{"formula": "LaScFe4", "sg": "F-43m", "case": "+3% uniaxial strain along [001]", "xc": "PBE", "DOS within ~0.2 eV of EF [states/eV per atom]": 1.102, "degree of spin polarisation around EF [%]": -25.92, "maximum local spin moment [Bohr magnetons]": 1.959}
{"formula": "monoclinic Ni3CoGe2Si2", "sg": "#6", "xc": "PBEsol", "DOS within ~0.2 eV of EF [states/eV per atom]": 0.282, "polycrystalline shear modulus in the Voigt-Reuss-Hill approximation [GPa]": 73.90, "aggregate Young's modulus Y (VRH) [GPa]": 194.7}